Simulation summary

Formula, Space group, Case, Theory, Remark, Binding energy of interstitial boron to the vacancy excluding ZPE (positive for attraction) [eV], "Eb(B–vacancy) for interstitial B (positive = bound, incl. r²SCAN ZPE) [eV]"
TiSi2 (titanium disilicide), Fddd, "B bound to the Ti vacancy, B adjacent to 4 Si and 2 Ti", r2SCAN+rVV10 on rescaled r2SCAN geometries, not checked against measurements, 0.33, 0.32